Crystal; System; Functional; Remark; Energy of the transition state less that on the clean surface, both relative to the gas [eV]
reaction Cu(Me-amd)* → Cu* + Me-amd* on Al-terminated θ-CuAl2(001) precovered with 6.8 CH3 per nm²; 1.46 nm² cell, Me-amd: N,N'-dimethylacetamidinate; optB88-vdW//rev-vdW-DF2; "the same calculation in rev-vdW-DF2 missed its lab check on clean surfaces' barriers; the saddle has no imaginary mode on a rigid slab; the surface itself rearranges; the layer rearranges into a higher form than its reference, and a lower one may exist; the clean surface was searched harder than the layer"; 0.88